Simulation summary

non-crystalline InGaZnO$_{4}$ formed by cooling at 3 kelvin per picosecond, Zn atom (bonded to 4 O; 3.69 Å from the defect) at an O vacancy holding one H (charge +1; as H on metal; the missing O was bonded to 3 In and 1 Zn; nearest metals In at 2.1 Å, In at 2.1 Å, In at 2.5 Å, Zn at 2.7 Å and Ga at 3.1 Å) | HSE06 on r2SCAN geometries (remark: such values missed their lab check; a learned potential made the glass) | ⁶⁷Zn NQCC (C_Q): 18.7 MHz